monoclinic Hf1 Ir1 O6 Sr2 (space group C2/m) was studied in r2SCAN, where its density equals 8.24 g/cm³. monoclinic Ge4 Ru2 Y3 (space group C2/m) was studied in r2SCAN, where its shear modulus equals 56.6 GPa, its Young's modulus equals 145 GPa, its Poisson ratio equals 0.28, its density equals 7.09 g/cm³, its hydrostatic bulk modulus equals 109 GPa and its universal anisotropy index equals 0.68.